DFT results

Compound  Symmetry  Theory  Remark  E_mix (ref. WV2 and MnV2, both Fd-3m) [meV atom⁻¹]
tetragonal V8W3Mn  P-4m2  AM05  doubtful: it includes the strain energy of another functional's geometry  29.86